First-principles data

A titanium–indium defect pair (TiHf–InHf) in monoclinic hafnium dioxide (charge 0, spin 1/2, about C1 symmetry, nucleus: In with 7 O at 2.10 to 2.40 Å, part of the defect, 2.34 Å from the atom with the most spin) was studied in PBEsol on HSE06 geometries (remark: a lower, rearranged state exists), where its ¹¹⁵In nuclear quadrupole coupling constant equals 112 MHz and its site spin magnetisation (Voronoi-cell integration) equals -0.003 electrons.
HF2⁻ attack on a Si(OH)3-Ge(GeH3)3 cluster representing SiGe with Si–Ge bond rupture in aqueous medium (3 additional explicit water molecules, 1 M etchant, associative mechanism) was studied in ωB97M-V/C-PCM//B3LYP-D4 (remark: this method missed its lab check; ωB97M-V's barriers for Ge and SiGe are far above those from measured etch rates), where its overall free-energy barrier ΔG‡ (25 °C, largest climb from the reactants or any earlier minimum) equals 50.3 kJ/mol and its log10(k_Eyring/s⁻¹) per bond at 25 °C with 1 mol/L etchant equals 4.0.
Within ωB97M-V//r2SCAN+rVV10, CF2 adsorbate on pristine zb ZnS(110), no passivation (adsorbed without dissociation, 0.82/nm²) (remark: the same calculation in r2SCAN+rVV10 missed its lab check; a bond of the surface opens) is found to have an E_slab+ads − E_slab − E_ads,free of -0.72 eV.
the gas-phase silylation Al(CH3)2Cl + Si2Cl6 → Al(SiCl3)(CH3)2 + SiCl4 was studied in ωB97X-D3(BJ), where its length of the new aluminum–silicon bond in the first reaction product equals 2.44 Å, its Mayer bond order between the newly bonded Al and Si atoms in the first product equals 0.79, its Hirshfeld partial charge on the Al atom of the first product equals 0.52 e, its r_Si–Cl (new bond in product 2) equals 2.02 Å, its Mayer bond order of the new Si-Cl bond in the second product equals 1.25 and its charge on the silicon centre in the second product by Hirshfeld partitioning equals 0.34 e.